r²SCAN predicts that RaSrBiAsO6 (space group No. 146) has a reciprocal of the direction-averaged inverse hole effective mass of 0.841 m0.
DFT-LDA predicts that LaSeF (lanthanum fluoride selenide) (space group No. 187) has a reciprocal of the direction-averaged inverse hole effective mass of 0.461 m0, a G_Hill of 48.10 GPa, a modulus of elasticity (Hill average) of 123.6 GPa, an elastic stiffness constant C11 of 186.7 GPa and an elastic stiffness constant C12 of 97.28 GPa.